{"compound": "amorphous HfO₂ with 6.7 OH per 100 Å² of surface", "system": "reaction [C7H7N]H* + Hf(NMe2)4 → [C7H7N]Hf(NMe2)3* + HNMe2 (Hf(NMe2)4 = tetrakis(dimethylamido)hafnium) at a full inhibitor layer of p-toluidine (bound by toluidine + OH* → C7H8N* + H2O; 4.2 per nm²), lateral cell area: 1.19 nm²", "method": "HSE06-D3(BJ)//r²SCAN+rVV10", "remark": "not checked against measurements; from a constrained structure, not a true saddle; one patch of a glass that a learned potential made", "apparent barrier (transition state vs. separated reactants) [eV]": 4.09, "activation energy from the adsorbed state [eV]": 4.80}